Calculated properties

| Crystal | Case | Theory | Remark | Lowest-energy charge state throughout the bandgap [e] |
|---|---|---|---|---|
| elemental silicon-I | (C_Si + Sn_Si) complex | HSE06 | shallow levels aren't counted | 0 |
| bixbyite diindium trioxide | (F_O + H_i) complex | HSE06 | shallow levels aren't counted | 2 |